Ni₂La₂I [Ama2]
functional: phonons alone in PBEsol, at 300 K
electron mean free path at 300 K: 3.1 nm

In₃MgSr [I4̄m2]
functional: phonons alone in PBEsol, at 300 K
electron mean free path at 300 K: 12.4 nm

CaC2-type lanthanum carbide
functional: phonons alone in r2SCAN, at 300 K
electron mean free path at 300 K: 8.4 nm

SnTi₃C₂ [P3̄m1]
functional: phonons alone in PBEsol, at 300 K
electron mean free path at 300 K: 9.1 nm

Sc₂NF₂ [P3̄m1]
functional: phonons alone in PBEsol, at 300 K
electron mean free path at 300 K: 7.7 nm

Pd₅MgSe [P4/mmm]
functional: phonons alone in PBEsol, at 300 K
electron mean free path at 300 K: 13.9 nm

AlMg [P4/nmm]
functional: phonons alone in PBEsol, at 300 K
electron mean free path at 300 K: 16.8 nm

C15 LuRh2 [Fd-3m]
functional: phonons alone in PBEsol, at 300 K
electron mean free path at 300 K: 5.8 nm

Ca3TlN [Pm-3m]
functional: phonons alone in PBEsol, at 300 K
electron mean free path at 300 K: 5.2 nm

RuTh [Cmcm]
functional: phonons alone in PBEsol, at 300 K
electron mean free path at 300 K: 6.8 nm

C11b tungsten silicide
functional: phonons alone in PBEsol, at 300 K
electron mean free path at 300 K: 45.7 nm

ordered CaMg₀.₅Cd₀.₅ [P4/mmm]
functional: phonons alone in PBEsol, at 300 K
electron mean free path at 300 K: 10.0 nm

Ru₂ZrSi₂ [I4/mmm]
functional: phonons alone in PBEsol, at 300 K
electron mean free path at 300 K: 5.9 nm

Al₃NiLi₂ [P3̄m1]
functional: phonons alone in PBEsol, at 300 K
electron mean free path at 300 K: 18.2 nm

SnMgTh [I4/mmm]
functional: phonons alone in PBEsol, at 300 K
electron mean free path at 300 K: 11.0 nm

Pb₄Ir₄Ba₃ [I4̄3m]
functional: phonons alone in PBEsol, at 300 K
electron mean free path at 300 K: 2.8 nm